Simulation summary

formula	system	functional	remark	D(0 K) [eV]
TaHF<sub>4</sub>⁺(g) dissociating from its rearranged geometry to TaHF<sub>3</sub>(g) and F⁺(g)	-	ωB97M-V//ωB97X-D3(BJ)	not checked against measurements	13.32
gas-phase dissociation ZrCp(NH2)⁺ → ZrCp⁺ + NH2	-	ωB97M-V//ωB97X-D3(BJ)	not checked against measurements	4.16
gas-phase dissociation ZrCp(NMe2)2⁻ → Zr(NMe2)2⁻ + Cp	-	ωB97M-V//ωB97X-D3(BJ)	not checked against measurements; a ground state's spin is unsure; more diffuse functions might bind the anion more; the ion is at best metastable	4.14
dissociation of YCl<sub>2</sub>⁻ into YCl⁻ and Cl in the gas phase	-	ωB97M-V//ωB97X-D3(BJ)	not checked against measurements	5.94
the gas-phase dissociation BF3(SMe2)⁻ (in loosely held pieces) → BF3⁻ + Me2S	-	ωB97M-V//ωB97X-D3(BJ)	not checked against measurements	1.32
gas-phase dissociation BH(OMe)2⁺ → B(OMe)2⁺ + H	-	ωB97M-V//ωB97X-D3(BJ)	not checked against measurements	0.26
gas-phase dissociation In(SiMe3)Cl2⁻ → In(SiMe3)Cl⁻ + Cl	-	ωB97M-V//ωB97X-D3(BJ)	not checked against measurements	3.59
gas-phase dissociation ZnCp2⁻ (rearranged) → ZnCp + Cp⁻	-	ωB97M-V//ωB97X-D3(BJ)	not checked against measurements	1.15
gas-phase dissociation MoOCl(OiPr)⁺ → MoOCl⁺ + OiPr	-	ωB97M-V//ωB97X-D3(BJ)	not checked against measurements	4.37
formation of the CF<sub>3</sub>⁻ fragment ion from gas-phase W(CF<sub>3</sub>)F<sub>5</sub>⁻ by neutral loss of WF<sub>5</sub>	-	ωB97M-V//ωB97X-D3(BJ)	not checked against measurements	3.70
gas-phase dissociation Nb(NtBu)(NEt2)3⁺ → Nb(NtBu)(NEt2)2⁺ (rearranged) + NEt2	-	ωB97M-V//ωB97X-D3(BJ)	not checked against measurements	2.42
the gas-phase dissociation AlMe2(NHMe)⁻ → AlMe2⁻ + NHMe	-	ωB97M-V//ωB97X-D3(BJ)	not checked against measurements; the ion is at best metastable	3.10
the gas-phase dissociation BF(OH2)⁺ → B(OH2) + F⁺	-	ωB97M-V//ωB97X-D3(BJ)	not checked against measurements	17.05
the gas-phase dissociation LaH(OMe)2⁺ (rearranged) → La(OMe)2 + H⁺	-	ωB97M-V//ωB97X-D3(BJ)	not checked against measurements	9.36
gas-phase dissociation InH2(tBu)⁺ → InH2⁺ + tBu	-	ωB97M-V//ωB97X-D3(BJ)	not checked against measurements	1.34
gas-phase unimolecular decomposition of the AlHFCl cation to AlHCl + F⁺	-	ωB97M-V//ωB97X-D3(BJ)	not checked against measurements	12.71
gas-phase unimolecular decomposition of the SiOCl cation to SiO + Cl⁺	-	ωB97M-V//ωB97X-D3(BJ)	not checked against measurements	5.48
the gas-phase dissociation Si(NMe2)3(OiPr)⁺ → Si(NMe2)2(OiPr) + NMe2⁺	-	ωB97M-V//ωB97X-D3(BJ)	not checked against measurements; a ground state's spin is unsure; the ion is taken intact, though it has a lower isomer	5.98
cleavage of an isolated Ga(NH<sub>3</sub>)⁺ ion into NH<sub>3</sub>⁺ and a neutral gallium atom	-	ωB97M-V//ωB97X-D3(BJ)	not checked against measurements	5.51
gas-phase dissociation InF3(thf)⁻ (in loosely held pieces) → InF3⁻ + THF	thf: tetrahydrofuran	ωB97M-V//ωB97X-D3(BJ)	not checked against measurements	0.39
gas-phase dissociation GeMe(OMe)2⁺ → GeMe(OMe) + OCH3⁺ (rearranged)	-	ωB97M-V//ωB97X-D3(BJ)	not checked against measurements	2.63
gas-phase elimination of atomic hydrogen from TeHI⁺ yielding TeI⁺	-	ωB97M-V//ωB97X-D3(BJ)	not checked against measurements	2.45
the gas-phase dissociation RhCp2⁺ → RhCp⁺ + Cp	-	ωB97M-V//ωB97X-D3(BJ)	not checked against measurements	5.38
the gas-phase dissociation AlMe2(NCO)⁺ → AlMe(NCO)⁺ + CH3	-	ωB97M-V//ωB97X-D3(BJ)	not checked against measurements	0.91
gas-phase dissociation ZnMe(SiMe3)⁻ → Zn(SiMe3)⁻ + CH3	-	ωB97M-V//ωB97X-D3(BJ)	not checked against measurements; the ion is at best metastable	1.85
the gas-phase dissociation ZrEt4⁻ → ZrEt3 + C2H5⁻	-	ωB97M-V//ωB97X-D3(BJ)	not checked against measurements	3.34
gas-phase dissociation Ge(CH2SiMe3)Cl3⁻ → GeCl3⁻ + CH2SiMe3	-	ωB97M-V//ωB97X-D3(BJ)	not checked against measurements	0.86
gas-phase dissociation MoCp(OMe)2⁻ → MoCp(OMe) + OCH3⁻	-	ωB97M-V//ωB97X-D3(BJ)	not checked against measurements	2.54
gas-phase dissociation Ti(tBu)Cl3⁻ → Ti(tBu)Cl2 + Cl⁻	-	ωB97M-V//ωB97X-D3(BJ)	not checked against measurements	2.94
gas-phase dissociation nPrOH⁺ → CH3CH2CH2O + H⁺	parent molecule: 1-propanol	ωB97M-V//ωB97X-D3(BJ)	not checked against measurements	8.04
gas-phase dissociation SiMe3(SMe)⁺ → SiMe2(SMe) + CH3⁺	-	ωB97M-V//ωB97X-D3(BJ)	not checked against measurements	5.34
the gas-phase dissociation RuF(CO)⁻ → Ru(CO) + F⁻	-	ωB97M-V//ωB97X-D3(BJ)	not checked against measurements	3.17